We ran r2SCAN+rVV10//rev-vdW-DF2 on the reaction Ir(CH2CHCH2)3(g) + AlH(CH3)2(g) → IrAl(s) + 11/2 C2H4(g) (remark: this method missed its lab check, putting depositions too far uphill) and found that its reaction energy (electronic) is -1.43 eV, its ΔG_rxn (200 °C, each gas at 1 bar) is -3.92 eV, its ΔG_rxn (300 °C, each gas at 1 bar) is -4.42 eV and its ΔG_rxn (400 °C, each gas at 1 bar) is -4.91 eV.
When the gas-phase reaction Zn(acac)2 + NH3 → Zn(NH2)(acac) + Hacac (acac: acetylacetonato) is calculated with ωB97M-V//PBE0-D3(BJ) (remark: not checked against measurements), the heat of reaction at 298 K (ΔH, negative if exothermic) is 112.3 kJ mol⁻¹, the ΔG_rxn at 298 K and 1 bar is 94 kJ mol⁻¹, the ΔG_rxn at 500 K and 1 bar is 81 kJ mol⁻¹ and the ΔG_rxn at 700 K and 1 bar is 67 kJ mol⁻¹.